{"formula": "CsBiTeS", "sg": "P21/c", "xc": "HSE06 hybrid DFT", "calculated energy band gap [eV]": 1.72}